Simulation summary

We ran HSE06 on O_i near the a-Al2O3/bixbyite In2O3(001) interface (d = 0.4 Å from interface 2 into a-Al2O3, first shell: 2 Al / 1 In (charge +2), 4 Al (charge -2)) (remark: one site in one model; a metastable level; the defect moves or rebonds away from this site; its depth differs with its charge; this method missed its lab check; includes rebonding) and found that its vertical level above valence band of bixbyite In2O3 (charge -2 to -1) is 0.59 eV, its relaxation energy after the vertical transition from charge -2 to -1 is 1.74 eV and its configuration coordinate displacement ΔQ for the -1/-2 transition is 13.8 amu^½ Å.